Simulation summary

Li5Al2Mo3O10 in Cmc21, #36 by r²SCAN+U → heat of formation -2.40 eV per atom
NiCl2 in P63mc, #186 by r²SCAN+U → heat of formation -1.04 eV per atom [lab value: NiCl2 (CdCl2 type, R-3m): formation enthalpy -305.5 kJ/mol, or -1.055 eV/atom]